Simulation summary

YInS2 in R-3m, No. 166 by DD-r2SCANH with spin-orbit coupling → DD-r²SCANH direct–fundamental gap difference E_g,dir − E_g 1.16 eV
Ca2MgTeSe2 in Immm, No. 71 by r2SCAN meta-GGA → net magnetization 0.0 Bohr magnetons per atom
Ag2CrO4 in Fddd by r2SCAN meta-GGA → shear modulus 12 GPa, modulus of elasticity in tension 33 GPa
CaYAlO4 in Pnma, No. 62 by r2SCAN meta-GGA → compression modulus 133 GPa
Ag5Nb8O24 in P1 by r2SCAN meta-GGA → compression modulus 147 GPa
ZrRu4Ga3 in R-3m, No. 166 by r2SCAN meta-GGA → shear modulus 92 GPa, modulus of elasticity in tension 241 GPa
Ho2SiO5 in P21/c by HSE06 hybrid DFT (remark: 4f levels left out) → calculated energy gap 6.5 eV
PtCuAs4 in P21/c, No. 14 by r2SCAN meta-GGA → net magnetization 0.0 Bohr magnetons per atom
KCuCO3 in Ibca, No. 73 by r2SCAN meta-GGA → compression modulus 37 GPa
2H-NbSe2, (0001) surface plane by r2SCAN+rVV10 → surface energy γ 0.2 J m⁻²
LiZr6BCl12 in R-3 by r2SCAN+rVV10 → heat of formation -2.0 eV atom⁻¹
In8As7P in F-43m, No. 216 by r2SCAN+rVV10 → volume per atom 28 A^3/atom